- Li$_2$NiMn$_2$AlO$_8$ (space group C2/m): r2SCAN+U (remark: the magnetic order is undecided) total magnetic moment per atom 0.50 μB per atom
- MgHf$_3$Mo (space group Pm$\bar{3}$m): r2SCAN heat of formation 0.17 eV per atom
- Sr$_2$MoO$_5$ (space group Pna2$_1$): r2SCAN heat of formation -2.83 eV per atom
- YRu$_3$P$_4$ (space group P$\bar{1}$), ISPIN = 1: r2SCAN+rVV10 ρ 6.99 g/cm^3, cohesive energy (E$_{coh}$) 5.71 eV per atom, density of states at the Fermi level 0.246 per eV per atom
- AlWO$_5$ (space group P$\bar{1}$): HSE06+D3 calculated smallest direct gap 4.19 eV, ρ 6.29 g/cm^3
- Sc$_4$FeSi (space group I422): r2SCAN heat of formation -0.30 eV per atom
- Ga$_2$ZrO$_3$ (space group Pc): r2SCAN total magnetic moment per atom 0.00 μB per atom
- Mn7SiO16 (space group Immm): r2SCAN+U compression modulus 256 GPa
- Mg$_{12}$Cd$_2$Zn$_4$Ni$_3$O$_{21}$ (space group Cm): r2SCAN+U G 101 GPa, Young's modulus 254 GPa
- SrMg$_2$In$_2$N$_4$ (space group P4/m): r2SCAN heat of formation -0.58 eV per atom
- LaNbSn$_2$ (space group Cmcm): PET-MAD, harmonic, on a structure that the potential relaxed and DFT didn't MLIP-predicted lowest ω$_{opt}$(Γ) (< 0 if imaginary) 27 cm-1, highest Γ-point phonon frequency without LO-TO splitting (machine-learning potential) 218 cm-1, MLIP-predicted frequency of the softest cell-doubling mode (negative for an unstable mode) 11 cm-1, imaginary soft-mode frequency from an ML potential (most negative value, 0 if none) 0 cm-1, highest phonon wavenumber calculated with a machine-learning force field 233 cm-1, average phonon frequency from a machine-learning interatomic potential 108 cm-1
- Li2B3O4N (space group I-4m2): r2SCAN heat of formation -2.18 eV per atom